Computed values

gaseous GeH3Et, name: ethylgermane; r2SCAN-D4//ωB97X-D3(BJ) (remark: not checked against measurements); vertical ionization energy: 10.25 eV; AIE: 9.20 eV
bare (0001) face of ruthenium, tetrakis(dimethylamido)hafnium adsorbed on a full inhibitor layer of butylphosphonic acid (bound by BuPO3H2 → PC4H10O3* + ½ H2; 5.7 per nm²), 1.57 nm² cell; r2SCAN+rVV10 (remark: not checked against measurements; the reference layer relaxed to a lower form); molecular adsorption energy (negative if bound): -0.67 eV
InGaZnO4 in the amorphous state, Ga atom (bonded to 4 O; to 5 O without the defect; 2.51 Å from the defect) at an O vacancy (charge 0; the missing O was bonded to 3 In and 1 Ga; nearest metals In at 1.9 Å, In at 2.0 Å, In at 2.5 Å, Ga at 2.5 Å and Ga at 2.9 Å); HSE06 on r2SCAN geometries (remark: such values missed their lab check; a learned potential made the glass; the sign means little, as η is near 1); nuclear quadrupole coupling constant C_Q of ⁷¹Ga: -17.9 MHz
gaseous W(C2H4)(CO)4⁻, doublet, anion of: tetracarbonyl(ethylene)tungsten; ωB97X-D3(BJ); lowest Hirshfeld spin population among the carbonyl ligands: -0.04; maximum Hirshfeld spin population on a single CO ligand: 0.27
polar o-phase of Hf0.5Zr0.5O2 (Pca2₁), (001) film at -3% biaxial strain, one quasi-random Hf16Zr16O64 cell, uniform polarization reversal with the polar and spacer layers swapping roles; r2SCAN (remark: the same calculation in r2SCAN+rVV10 missed its lab check; real films switch at far lower fields); intrinsic coercive field from max. dE/dP along the path, forward switching: 16.5 MV/cm; intrinsic coercive field from the maximum slope of the switching path, backward: 16.5 MV/cm
amorphous InGaZnO_x (In/Ga/Zn molar ratio 3/2/1), Ga atom (bonded to 6 O; 3.79 Å from the defect) at interstitial H (charge +1; as a hydroxyl; nearest metals In at 2.6 Å, Ga at 2.6 Å, In at 2.8 Å, In at 3.1 Å and In at 3.1 Å); r2SCAN (remark: such values missed their lab check; a learned potential made the glass; includes a lasting rearrangement of the glass); nuclear quadrupole coupling constant C_Q of ⁷¹Ga: -12.2 MHz; asymmetry ηQ of the quadrupole coupling tensor: 0.56
amorphous InGaZnO_x (In/Ga/Zn molar ratio 1/2/1), O atom (bonded to 1 In and 2 Ga; 2.83 Å from the defect) at an O vacancy holding one H (charge +1; as H on metal; the missing O was bonded to 1 In, 2 Ga and 1 Zn; nearest metals Ga at 1.8 Å, In at 2.0 Å, Ga at 2.5 Å, Zn at 2.6 Å and Ga at 3.7 Å); r2SCAN (remark: such values missed their lab check; a learned potential made the glass); ¹⁷O quadrupole coupling C_Q (eQV_zz/h): 4.96 MHz; asymmetry ηQ of the quadrupole coupling tensor: 0.69
BH3 adsorbed on H-terminated Si(100)-(2×1) with one H per dimer atom, coverage 0.85 per nm², intact; r2SCAN+rVV10; total Bader charge summed over the adsorbate atoms, net of nuclear charge: -0.03 e; vacuum-level change caused by the adsorbate: 0.26 eV